First-principles data

1. OH adsorbed on a bare GaP(110) slab, molecular adsorption, coverage 0.80 nm⁻²: r²SCAN+rVV10 net Bader charge of the adsorbate -0.64 e, E_vac(after adsorption) − E_vac(before adsorption) 0.28 eV, adsorbate magnetic moment, Hirshfeld spin analysis, magnitude 0.00 μB
2. SiH2I2 adsorption complex on Si0.5Ge0.5(100)-(2x1) at an chlorine coverage of one atom per dimer atom, molecular adsorption, coverage 0.82 nm⁻²: r²SCAN+rVV10 (remark: one random arrangement of the alloy; at best metastable, as a reacted form is lower in r2SCAN+rVV10) net Bader charge of the adsorbate 0.03 e, E_vac(after adsorption) − E_vac(before adsorption) 0.05 eV
3. hexafluoroacetylacetone (enol) adsorbed on Si(100)-(2×1), with one NH2 and one H on each dimer, and every NH2 on the same side of the row, coverage 0.85 per nm², intact: r²SCAN+rVV10 (remark: at best metastable, as a reacted form is lower in r2SCAN+rVV10) net Bader charge of the adsorbate -0.09 e, E_vac(after adsorption) − E_vac(before adsorption) 0.20 eV
4. IrF adsorbed on Ir(111) precovered with 23.3 B per nm², 1.03 nm² cell: rev-vdW-DF2 (remark: the surface itself rearranges; the search may have missed a lower arrangement of the layer) net Bader charge of the adsorbate -0.76 e, change in work function due to adsorption 0.48 eV, top harmonic vibrational frequency of the adsorbed species 576 cm^-1
5. H2 on Al/Ir-terminated IrAl(110) in the presence of preadsorbed chlorine (8.8 × 10¹⁴ atoms/cm²), cell cross-section 1.02 nm^2: rev-vdW-DF2 net Bader charge of the adsorbate 0.00 e, change in work function due to adsorption -0.01 eV, top harmonic vibrational frequency of the adsorbed species 4282 cm^-1
6. CH2CH2OH adsorbed on (111)-oriented rhodium after prior adsorption of 1.9 C₅H₅ groups per nm², cell cross-section 1.57 nm^2: rev-vdW-DF2 net Bader charge of the adsorbate -0.17 e, change in work function due to adsorption -0.16 eV, top harmonic vibrational frequency of the adsorbed species 3456 cm^-1
7. HfCp2NCl adsorbed on Hf/N-terminated HfN(100): rev-vdW-DF2 net Bader charge of the adsorbate -1.21 e, work function change upon adsorption at one adsorbate per 1.54 nm² 0.15 eV, top harmonic vibrational frequency of the adsorbed species 3156 cm^-1
8. Hf(NMe2)4 adsorbed on bare tetragonal W2N(001), of the β-Mo2N type, coverage 0.68 per nm², intact: r²SCAN+rVV10 (remark: the surface is metastable, as it has a lower form) net Bader charge of the adsorbate -0.39 e, adsorbate-induced work function change -1.00 eV
9. TiCp2 adsorbed on Si-terminated C49-TiSi2(021) (axes a < c < b): rev-vdW-DF2 (remark: the surface itself rearranges) net Bader charge of the adsorbate 0.48 e, work function change upon adsorption at one adsorbate per 1.9 nm² -0.84 eV, top harmonic vibrational frequency of the adsorbed species 3161 cm^-1
10. SiH3CH3 coadsorbed with a pre-existing acetylacetonate adlayer (2.6 acac per nm²) on a Co/Si-terminated CoSi(100) slab, 1.56 nm² cell, acac: acetylacetonate: rev-vdW-DF2 net Bader charge of the adsorbate 0.00 e, change in work function due to adsorption 0.13 eV, top harmonic vibrational frequency of the adsorbed species 3030 cm^-1
11. Ni(Me-amd)2 adsorbed on Ni/Si-terminated NiSi(111) precovered with 7.8 Ni per nm², 1.54 nm² cell, Me-amd: N,N'-dimethylacetamidinate: rev-vdW-DF2 (remark: the surface itself rearranges) net Bader charge of the adsorbate -0.95 e, change in work function due to adsorption -1.31 eV, top harmonic vibrational frequency of the adsorbed species 3070 cm^-1
12. CF adsorbed on the Ru(0001) surface precovered with 9.8 × 10^14 O atoms/cm², cell cross-section 1.02 nm^2: rev-vdW-DF2 net Bader charge of the adsorbate -0.34 e, change in work function due to adsorption -0.06 eV, top harmonic vibrational frequency of the adsorbed species 1232 cm^-1